According to r²SCAN, Ni8BP2 (C2/m) has a per-atom electron population of the occupied Ni(3d) states of 8.9, a nickel 3d band centre (filled states only, Fermi level at zero) of -2.21 eV, a per-atom electron population of the occupied B(2p) states of 2.9, a boron 2p band centre (filled states only, Fermi level at zero) of -4.44 eV, a per-atom electron population of the occupied P(3p) states of 3.8 and a phosphorus 3p band centre (filled states only, Fermi level at zero) of -6.19 eV.
According to r²SCAN, Sn2Mg8Si (C2/m) has a per-atom electron population of the occupied Sn(5s) states of 1.8, a tin 5s band centre (filled states only, Fermi level at zero) of -7.84 eV, a per-atom electron population of the occupied Sn(5p) states of 4.4, a tin 5p band centre (filled states only, Fermi level at zero) of -2.84 eV, a per-atom electron population of the occupied Si(3p) states of 4.3 and a silicon 3p band centre (filled states only, Fermi level at zero) of -2.89 eV.
According to r²SCAN, SrI2·H2O (Pnma) has a per-atom electron population of the occupied O(2p) states of 5.0, a barycentre of the filled part of the O 2p band referenced to the valence band edge Ev of -5.88 eV, a per-atom electron population of the occupied H(1s) states of 0.4, a barycentre of the filled part of the H 1s band referenced to the valence band edge Ev of -8.51 eV, a per-atom electron population of the occupied I(5p) states of 5.7 and a barycentre of the filled part of the I 5p band referenced to the valence band edge Ev of -1.14 eV.
At the r2SCAN+U level, MgNiMnF6 (P-31c) shows a per-atom electron population of the occupied Ni(3d) states of 8.2, a barycentre of the filled part of the Ni 3d band referenced to the valence band edge Ev of -2.69 eV, a per-atom electron population of the occupied Mn(3d) states of 5.1, a barycentre of the filled part of the Mn 3d band referenced to the valence band edge Ev of -1.45 eV, a per-atom electron population of the occupied F(2p) states of 5.8 and a barycentre of the filled part of the F 2p band referenced to the valence band edge Ev of -4.17 eV.
According to r²SCAN, YLa3S4 (C2/m) has a per-atom electron population of the occupied La(5d) states of 2.1, a per-atom electron population of the occupied La(4f) states of 0.2, a lanthanum 4f band centre (filled states only, Fermi level at zero) of -2.43 eV, a per-atom electron population of the occupied Y(4d) states of 2.0, a per-atom electron population of the occupied S(3p) states of 4.5 and a sulfur 3p band centre (filled states only, Fermi level at zero) of -4.84 eV.
According to r²SCAN, Ca2Pt3ZnGe4 (P-4m2) has a per-atom electron population of the occupied Pt(5d) states of 9.1, a platinum 5d band centre (filled states only, Fermi level at zero) of -3.93 eV, a per-atom electron population of the occupied Zn(3d) states of 10, a zinc 3d band centre (filled states only, Fermi level at zero) of -7.63 eV, a per-atom electron population of the occupied Ge(4s) states of 1.6 and a germanium 4s band centre (filled states only, Fermi level at zero) of -9.09 eV.
At the r2SCAN+rVV10 level, C20H16Cl6N4O4 (P-1) shows a per-atom electron population of the occupied C(2p) states of 2.5, a barycentre of the filled part of the C 2p band referenced to the valence band edge Ev of -6.04 eV, a per-atom electron population of the occupied H(1s) states of 0.6, a barycentre of the filled part of the H 1s band referenced to the valence band edge Ev of -7.21 eV, a per-atom electron population of the occupied O(2p) states of 4.6 and a barycentre of the filled part of the O 2p band referenced to the valence band edge Ev of -3.73 eV.
According to r²SCAN, Ga4Ir2RuLa (R-3m) has a per-atom electron population of the occupied Ir(5d) states of 8.1, an iridium 5d band centre (filled states only, Fermi level at zero) of -2.68 eV, a per-atom electron population of the occupied Ga(4s) states of 1.0, a gallium 4s band centre (filled states only, Fermi level at zero) of -7.07 eV, a per-atom electron population of the occupied Ga(4p) states of 2.0 and a gallium 4p band centre (filled states only, Fermi level at zero) of -3.69 eV.
At the r2SCAN+U+rVV10 level, CsCaMnCl6 (C2) shows a per-atom electron population of the occupied Cs(5p) states of 6.0, a barycentre of the filled part of the Cs 5p band referenced to the valence band edge Ev of -6.41 eV, a per-atom electron population of the occupied Mn(3d) states of 5.0, a barycentre of the filled part of the Mn 3d band referenced to the valence band edge Ev of -3.71 eV, a per-atom electron population of the occupied Cl(3p) states of 5.6 and a barycentre of the filled part of the Cl 3p band referenced to the valence band edge Ev of -1.78 eV.
According to r²SCAN, TaNiZn (Pmma) has a per-atom electron population of the occupied Ta(5d) states of 4.4, a tantalum 5d band centre (filled states only, Fermi level at zero) of -2.62 eV, a per-atom electron population of the occupied Ni(3d) states of 8.8, a nickel 3d band centre (filled states only, Fermi level at zero) of -2.35 eV, a per-atom electron population of the occupied Zn(3d) states of 9.9 and a zinc 3d band centre (filled states only, Fermi level at zero) of -7.71 eV.
At the r²SCAN level, NaNiMnTe3 (P21/m) shows a per-atom electron population of the occupied Ni(3d) states of 8.8, a nickel 3d band centre (filled states only, Fermi level at zero) of -2.04 eV, a per-atom electron population of the occupied Mn(3d) states of 5.5, a manganese 3d band centre (filled states only, Fermi level at zero) of -3.41 eV, a per-atom electron population of the occupied Te(5s) states of 1.9 and a tellurium 5s band centre (filled states only, Fermi level at zero) of -11.27 eV.
According to r²SCAN, HfPt2Zn2 (Fddd) has a per-atom electron population of the occupied Hf(5d) states of 3.2, a hafnium 5d band centre (filled states only, Fermi level at zero) of -3.43 eV, a per-atom electron population of the occupied Pt(5d) states of 9.1, a platinum 5d band centre (filled states only, Fermi level at zero) of -4.02 eV, a per-atom electron population of the occupied Zn(3d) states of 10 and a zinc 3d band centre (filled states only, Fermi level at zero) of -7.73 eV.
At the r²SCAN level, Cu2Pd9Hf (P4/mmm) shows a per-atom electron population of the occupied Hf(5d) states of 2.7, a hafnium 5d band centre (filled states only, Fermi level at zero) of -3.32 eV, a per-atom electron population of the occupied Pd(4d) states of 9.3, a palladium 4d band centre (filled states only, Fermi level at zero) of -2.79 eV, a per-atom electron population of the occupied Cu(3d) states of 9.8 and a copper 3d band centre (filled states only, Fermi level at zero) of -2.13 eV.
According to r2SCAN+rVV10, Bi3In8 (C2/m) has a per-atom electron population of the occupied In(5s) states of 1.4, an indium 5s band centre (filled states only, Fermi level at zero) of -4.51 eV, a per-atom electron population of the occupied In(5p) states of 1.6, a per-atom electron population of the occupied Bi(6s) states of 1.8, a bismuth 6s band centre (filled states only, Fermi level at zero) of -10.63 eV and a per-atom electron population of the occupied Bi(6p) states of 3.0.
At the r2SCAN+rVV10 level, Mg2AgCs3Br8 (P-3m1) shows a per-atom electron population of the occupied Cs(5p) states of 6.0, a barycentre of the filled part of the Cs 5p band referenced to the valence band edge Ev of -6.85 eV, a per-atom electron population of the occupied Ag(4d) states of 9.9, a barycentre of the filled part of the Ag 4d band referenced to the valence band edge Ev of -1.73 eV, a per-atom electron population of the occupied Br(4p) states of 5.7 and a barycentre of the filled part of the Br 4p band referenced to the valence band edge Ev of -1.41 eV.
According to r2SCAN+rVV10, C8H18N12 (P-1) has a per-atom electron population of the occupied C(2p) states of 2.6, a barycentre of the filled part of the C 2p band referenced to the valence band edge Ev of -5.82 eV, a per-atom electron population of the occupied H(1s) states of 0.6, a barycentre of the filled part of the H 1s band referenced to the valence band edge Ev of -6.20 eV, a per-atom electron population of the occupied N(2p) states of 3.4 and a barycentre of the filled part of the N 2p band referenced to the valence band edge Ev of -4.81 eV.